Calculated properties

## amorphous Al<sub>2</sub>O<sub>3</sub> with 7.2 OH groups/nm², surface O atom (bonded to H and 2 Al, and to Ta of the adsorbate; donating an H bond to O; 1.4 Å below the adsorbate-free surface's top heavy atom) beside intact adsorbed TaF5, adsorbed at an areal density of 0.90/nm²
r²SCAN ΔSCF on r²SCAN+rVV10 geometries results
remark: its lab check passed, but had no case like this; one small patch, and a learned potential made the glass; the surface is metastable, as it has a lower form; a bond of the surface opens
O 1s core ionization energy (relative to the vacuum level of the surface with no adsorbate, calibrated using one experimental peak): 536.97 eV
O 1s binding energy shift relative to the substrate peak: 0.94 eV
O 1s core-level shift excluding final-state screening, relative to the same line of the substrate: 0.38 eV
ΔBE_final(O 1s) vs. substrate peak: 0.56 eV

## Hf vacancy defect on the FeB-type HfSi(110) surface terminated by both Hf and Si atoms, without surface reconstruction
RPBE results
remark: not checked against measurements; another, rearranged cut of this plane is lower; this ideal face wouldn't be stable in equilibrium
effective formation energy (stoichiometric bulk reference, 300 °C): -0.20 eV

## amorphous indium gallium oxide with an atomic In:Ga ratio of 1:5, Ga atom (neighbours O at 1.87, 1.88 and 1.88 Å; nearest metal Ga at 3.12 Å; 1.55 Å from the defect) with the most spin in its sphere at an O vacancy (charge +1; the missing O was bonded to 3 Ga; nearest metals Ga at 1.5 Å, Ga at 2.4 Å, Ga at 2.7 Å, Ga at 2.8 Å and Ga at 3.1 Å)
HSE06 on r²SCAN geometries results
remark: a learned potential made the glass; it may ionize in a larger cell; this form is never the stable one in HSE06
s contribution to the local spin moment in the PAW sphere: 0.185 electrons
n<sub>p</sub>↑ − n<sub>p</sub>↓ within the atomic PAW sphere: 0.104 electrons
d component of the site-projected spin magnetisation (PAW sphere): 0.003 electrons

## tetragonal HfO<sub>2</sub> (P42/nmc) with cation sites 6.25% occupied by Y and O sites 1.56% vacant for compensation and 1.56% vacant uncompensated, fully relaxed, single Hf<sub>30</sub>Y<sub>2</sub>O<sub>62</sub> SQS
r²SCAN+rVV10 results
remark: this method missed its lab check; the tetragonal cell is distorted, and is tetragonal only on average
energy above the polar orthorhombic phase (Pca2_1): 28.7 meV per formula unit

## O interstitial in a metal–insulator–metal stack of amorphous HfO<sub>2</sub> with Ru(0001) electrodes, interface 2, 1.5 Å from the electrode's surface plane, 10.5×10¹³ /cm²
hybrid DFT (HSE06) results
remark: one site in one model; run without spin
Bader electrons gained by the electrode from the defect: -1.01
Bader partial charge of O: -1.24 e

## gas-phase ion-pair formation e⁻ + SiMe2(NiPr2) → SiMe2⁻ + NiPr2⁺ (rearranged) + e⁻
ωB97M-V//ωB97X-D3(BJ) results
remark: not checked against measurements
thermodynamic threshold (T = 0 K): 7.44 eV

## bare Mo(110) versus bare amorphous HfO2, initial uptake of MoO2Cl2 after the inhibitor (dimethylamino)trimethylsilane (100 Pa; a full layer wherever it stays), precursor at 10 Pa
transition-state theory on r²SCAN+rVV10 (no better than guessing on published processes) results
remark: this method missed its lab check on sticking probabilities; first steps on ideal surfaces, not a film's selectivity; one patch of a glass that a learned potential made; this approach missed its lab check on selectivity; uptake on Mo(110) may be too high; uptake on bare HfO2 is rough
log10 of the uptake rate on Mo(110) over that on bare HfO2 (550 °C): 0.0

## aqueous Si(OH)<sub>3</sub>-CH<sub>2</sub>SiH<sub>3</sub> + H<sub>3</sub>O⁺ acid hydrolysis reaction (Si–C cleavage, cluster model of SiC or SiCO), 3 extra explicit H2O, [etchant] = 1 M, dissociative mechanism
LC-ωPBE-D3(BJ)/SMD//B3LYP-D4 results
remark: this method missed its lab check; in ωB97M-V/SMD it lies below a neighboring minimum, so is no barrier from that side; probably too high, as the hydronium must stay beside the bond
TS3 free energy referenced to the free reactants (H transfer, 25 °C): 140.7 kJ/mol

## pair of neutral Ru and Cd atoms in vacuum, lowest electronic state found, unrestricted calculation
scalar-relativistic MP2 results
remark: unlike r2SCAN's
twice the total spin projection (2S_z) at 0.8 Å: 0.00
twice the total spin projection (2S_z) at 1.2 Å: 2
twice the total spin projection (2S_z) at 1.6 Å: 0.00
twice the total spin projection (2S_z) at 2.2 Å: 2
twice the total spin projection (2S_z) at 2.4 Å: 2

## organosilicate glass (SiCOH) with two methyl groups to three Si (modelled as Si27C18O45H54), reaction Si-O + H2O → Si-OH + H-O of one molecule with one Si-O bond, at one 1.62 Å bond picked as typical, with the attacked Si bonded to 3 O and 1 C, and the leaving O to 2 Si at an angle of 150° to the bond
PBE0-D3(BJ) on r²SCAN+rVV10 geometries results
remark: not checked against measurements; the glass is a bond-switching model
insertion energy of the intact molecule from the gas phase to a site beside the bond in the empty glass: -0.23 eV

## Si(100)-(2×1):Cl with one Cl on each dimer atom, etch step (*Si)GeCl3 + HCl(g) → *SiH + GeCl4(g) (HCl breaking the last Ge-Si back bond; once the site has reacted with 2 Cl2; Ge in place of the reacting Si atom), periodic surface cell, 1.18 nm² in area
HSE06-D3(BJ)//r²SCAN+rVV10 with a ωB97M-V cluster correction results
remark: not checked against measurements; includes the strain of a crowded layer
initial-state adsorption energy E<sub>ads</sub> (negative values indicate binding): -0.22 eV
energy change of reaction, separated reactants to products after desorption: -2.15 eV
ΔE from separated reactants to adsorbed products, prior to desorption: -2.49 eV
product desorption energy: 0.34 eV

## gas-phase ion-pair formation e⁻ + GeH2(OMe) → GeH2⁻ + OCH3⁺ (rearranged) + e⁻
r²SCAN-D4//ωB97X-D3(BJ) results
remark: not checked against measurements
thermodynamic threshold (T = 0 K): 8.81 eV

## gas-phase dissociation AlMe2(O2CH)⁺ → AlMe(O2CH) + CH3⁺
ωB97M-V//ωB97X-D3(BJ) results
remark: not checked against measurements
dissociation energy D_0: 4.44 eV

## pair of neutral B and Tc atoms in vacuum, lowest-lying state found, measured from the free-atom dissociation limit
scalar-relativistic LDA results
remark: not checked against measurements
energy relative to the separated atoms at R = 0.4 Å: 864.1 eV
energy relative to the separated atoms at R = 0.45 Å: 621.7 eV
energy relative to the separated atoms at R = 0.5 Å: 458.3 eV
energy relative to the separated atoms at R = 0.6 Å: 262.1 eV
energy relative to the separated atoms at R = 0.7 Å: 152.9 eV
energy relative to the separated atoms at R = 0.8 Å: 88.42 eV

## otherwise H-covered 4H-SiC(0001), reaction SiH2(g) → SiH2* (addition to dangling bonds; the Si atom bridges the two sites) at two neighbouring top atoms (bare Si and bare Si), 0.98 nm² cell
r²SCAN+rVV10 results
remark: not checked against measurements; a structure isn't fully relaxed; its electronic state is in doubt
reaction energy relative to the separated reactants: -4.29 eV

## Ni(111) with an adlayer of C atoms, slab area 0.85 × 10⁻¹⁴ cm² per cell
optB88-vdW//rev-vdW-DF2 results
remark: not checked against measurements; the surface itself rearranges
E<sub>form</sub> per adsorbate (mean, 9.4 nm⁻², reference states CH<sub>4</sub>(g), H<sub>2</sub>(g)): 1.65 eV

## the gas-phase dissociative electron attachment e⁻ + CF3CN → CF3 + CN⁻, parent molecule: trifluoroacetonitrile
ωB97M-V//ωB97X-D3(BJ) results
remark: not checked against measurements
thermodynamic threshold (T = 0 K): 0.93 eV

## W(110) (clean surface), reaction AlMe3 → AlMe2* + Me* (AlMe3 = trimethylaluminium) at a full inhibitor layer of bis(dimethylamino)dimethylsilane (bound by SiMe2(NMe2)2 → SiC4H12N* + C2H6N*; 1.3 per nm²), 1.48 nm² of surface per supercell
rev-vdW-DF2//r²SCAN+rVV10 results
remark: not checked against measurements; the top may be a constrained point on the way into the layer
apparent barrier (transition state vs. separated reactants): 0.03 eV

## an isolated pair of neutral P and Ca atoms, lowest electronic state found, relative to the separate atoms
scalar-relativistic PBE0 results
remark: not checked against measurements
energy relative to the separated atoms at R = 1.6 Å: 6.471 eV
energy relative to the separated atoms at R = 1.8 Å: 2.193 eV
energy relative to the separated atoms at R = 2 Å: 0.071 eV
energy relative to the separated atoms at R = 2.2 Å: -0.853 eV

## Gd-doped tetragonal (P42/nmc) Hf<sub>0.5</sub>Zr<sub>0.5</sub>O<sub>2</sub> with Gd on 18.8% of cation sites and compensating vacancies on 4.69% of O sites, fully relaxed, single Hf<sub>13</sub>Zr<sub>13</sub>Gd<sub>6</sub>O<sub>61</sub> SQS
HSE06 on r²SCAN+rVV10 geometries results
remark: the same calculation in r2SCAN+rVV10 missed its lab check; the polar phase is strongly distorted; a more distorted form of the stress-free polar phase is lower; the tetragonal cell is distorted, and is tetragonal only on average; nearer to cubic than to tetragonal
energy above the polar orthorhombic phase (Pca2_1): -76.4 meV per formula unit

## gas-phase reaction Ga(mmp)3 → Ga(mmp)2 + mmp, mmp: 1-methoxy-2-methyl-2-propoxo
PBE0-D3(BJ) results
remark: not checked against measurements
bond dissociation enthalpy (BDE) at 298 K: 378.0 kJ/mol
reaction entropy at 298 K and 1 bar: 224 J/(mol K)

## Ru (bulk) (P63/mmc), etch reaction Ru(s) + 2 CO(g) → Ru(CO)2(g)
RPBE//r²SCAN+rVV10 results
remark: only r2SCAN+rVV10 has a lab check's verdict
ΔE<sub>rxn</sub> per atom removed (overall reaction): 1.78 eV

## H-containing amorphous SiBCN (8 at.% H, simulated as Si<sub>28</sub>B<sub>24</sub>N<sub>54</sub>C<sub>8</sub>H<sub>10</sub>), reaction B-N + H2 → B-H + H-N of one molecule with one B-N bond, at one 1.4 Å bond picked as typical, with the attacked B bonded to 2 N and 1 C, and the leaving N to 1 H, 1 B and 1 Si at angles of 120° and 123° to the bond
transition-state theory on r²SCAN+rVV10 results
remark: not checked against measurements; the glass is a bond-switching model; this glass's gap and easiest reactions may be those of defects; the attacked bond doesn't fully break; no tunnelling or back reaction
common logarithm of the rate constant in s⁻¹ at T = 400 °C, given a molecule neighboring the bond: -4.9
log₁₀ of the pseudo-first-order rate constant per bond in s⁻¹, in equilibrium with gas at 1 bar and 400 °C: -8.2
common logarithm of the rate constant in s⁻¹ at T = 900 °C, given a molecule neighboring the bond: 1.4
log₁₀ of the pseudo-first-order rate constant per bond in s⁻¹, in equilibrium with gas at 1 bar and 900 °C: -1.9

## amorphous mixed oxide of indium, gallium and zinc in the atomic proportions 3:1:1, O atom (bonded to 3 In; to 3 In and 1 Ga without the defect; 1.75 Å from the defect) at interstitial H (charge -1; as a hydroxyl; nearest metals Ga at 2.5 Å, In at 2.7 Å, In at 3.0 Å, In at 3.0 Å and In at 3.3 Å)
DFT (r2SCAN) results
remark: such values missed their lab check; a learned potential made the glass; it may ionize in a larger cell; metals trap two of the electrons, and in HSE06 such forms are almost never as stable as charge +1; includes a lasting rearrangement of the glass
oxygen-17 quadrupolar coupling C_Q: 3.33 MHz
electric field gradient asymmetry parameter: 0.17